First-principles data

- As$_{4}$Se$_{3}$SCl$_{4}$ (space group Cm): optB88-vdW (remark: doubtful: it includes the strain energy of another functional's geometry) energy of mixing from AsSCl and AsSeCl in the P21/m structure 8.936 meV/atom